Computed values

VO [Pmmn], element: V
functional: harmonic phonons in HSE06 (as a correction to r2SCAN's, with PBEsol+U's Born charges)
one-dimensional root-mean-square displacement of vanadium at 0 K (HSE06): 0.038 Å
one-dimensional root-mean-square displacement of vanadium at 298 K (HSE06): 0.059 Å